Within ωB97X-D3(BJ), the encounter complex of HfF4 and CH3CH(CH3)OH in the gas-phase protolysis yielding Hf(CH3CH(CH3)O)F3 and HF (singlet) is found to have a r_Hf–F (bond cleaved in the reaction) of 1.94 Å, a Mayer bond order (MBO) of the Hf–F bond cleaved during the reaction of 0.88, a r_H–O (bond cleaved in the reaction) of 0.97 Å, a Mayer bond order (MBO) of the H–O bond cleaved during the reaction of 0.94, a distance between the Hf and O atoms that become bonded in the reaction of 2.31 Å and a Mayer bond order (MBO) of the Hf–O bond created during the reaction of 0.31.
Within ωB97X-D3(BJ), an intermediate in the insertion channel leading to Hf(SiF3)F3 in the gas-phase HfF4 + SiF2 reaction (singlet, with both the old and the new bonds) is found to have a r_Hf–F (bond cleaved in the reaction) of 2.26 Å, a Mayer bond order (MBO) of the Hf–F bond cleaved during the reaction of 0.30, a distance between the Hf and Si atoms that become bonded in the reaction of 2.91 Å, a Mayer bond order (MBO) of the Hf–Si bond created during the reaction of 0.07, a distance between the Si and F atoms that become bonded in the reaction of 1.75 Å and a Mayer bond order (MBO) of the Si–F bond created during the reaction of 0.74.